Simulation summary

DFT (LDA) run on TiCl2, Zr replacing Ti in a sheet, 1-in-12 replacement finished: ionization potential (IP) = 4.48 eV
DFT (r2SCAN) run on Co2PdNi2 (#166), (10-11) slab, 4.4 Å slab finished: net spin moment = 1.19 μB/atom
DFT (r2SCAN) run on Pt3TeS2Se3 (Cm) finished: DOS near E_F (about ±0.2 eV) = 0.101 states/eV per atom
DFT (PBEsol) run on Sc5Rh6Ga (#71), (001) slab, 20.0 Å slab finished: surface energy = 1.91 J/m^2
vdW-DF3-opt1 run on BaAsF (#12), (010) slab, 8.9 Å slab finished: electron affinity = 2.40 eV
LAK run on CsKPdH6 (F-43m) finished: formation enthalpy = -0.27 eV per atom
DFT (PBEsol) run on MnFe7 (#139) finished: lowest ω_opt(Γ) (< 0 if imaginary) = 203.9 1/cm
hybrid DFT (HSE06) run on Ca2NCl (#194), (11-20) slab, 7.2 Å slab finished: calculated minimum direct band gap = 2.148 eV
DFT (LDA) run on Ti2MnFe (#225) finished: net spin moment = 0.10 μB/atom
DFT (PBEsol) run on CrGaSe3 (#36) finished: net spin moment = 0.60 μB/atom
r2SCAN+rVV10 run on BaPdGeSi2 (#107) finished: DOS near E_F (about ±0.2 eV) = 0.344 states/eV per atom
r2SCAN+rVV10 run on PdPbF6 (#166), (11-20) slab, 11.0 Å slab finished: ionization potential (IP) = 8.68 eV
DFT (r2SCAN) run on Ca4AuAg2In (R-3m), Y substituting for Ca (14-fold site), 1 in 16 finished: DOS near E_F (about ±0.4 eV) = 0.532 states/eV per atom
hybrid DFT (HSE06) run on Sc4TiO4Se4 (#12), (100) slab, 19.7 Å slab (remark: doubtful: it includes the strain energy of another functional's geometry) finished: surface energy = 0.87 J/m^2
DFT (PBEsol) run on Mg3Rh3Ge (#166), neutral Mg vacancy, cell size N_atoms = 28 finished: DOS near E_F (about ±0.4 eV) = 0.302 states/eV per atom
PBEsol+DMFT run on Cr2GaC (#166), (11-20) slab, 5.7 Å slab finished: max. long-lived d moment (PM state) = 2.284 μB, max. d-shell μ_inst = 2.871 μB
HLE16 run on CoOsF6 (#148) finished: maximum site-projected spin moment = 2.675 μB
DFT (PBEsol) run on Ca3STe2 (#194) finished: stiffness matrix element C13 = 27.31 GPa, stiffness matrix element C33 = 89.97 GPa, stiffness matrix element C44 = 24.91 GPa, isotropic Poisson ratio (VRH) = 0.264, speed of sound (longitudinal, polycrystalline) = 4.446 km/s, polycrystalline transverse sound velocity = 2.517 km/s
hybrid DFT (HSE06) run on Mg6SSe5 (#12), (010) slab, 11.5 Å slab finished: ionization potential (IP) = 5.57 eV
DFT (r2SCAN) run on Li2PtH6 (Fm-3m), Ga substituting for Pt, 1 in 8 finished: cell length a = 6.677 Å, average bond length at the dopant site (6 nearest neighbors) = 1.706 Å, change in cell volume per atom = -0.638 %
SevenNet-l3i5 (machine-learned potential) run on In7GaP7Sb (#8), neutral Sb antisite on the P site (site 5 of 7), 32 atoms per supercell, pure elements as reference finished: formation energy = 0.52 eV
TM run on MgSiPAs (#24), Sb replacing As, 1-in-10 replacement (remark: doubtful: it includes the strain energy of another functional's geometry) finished: substitutional energy = 0.86 eV
DFT (r2SCAN) run on TiV2Ru (#216), (110) slab, 10.6 Å slab finished: calculated energy gap = 0.00 eV
WC run on Ba2H3I (#164), (11-20) slab, 4.4 Å slab (remark: doubtful: it includes the strain energy of another functional's geometry) finished: surface energy = 0.37 J/m^2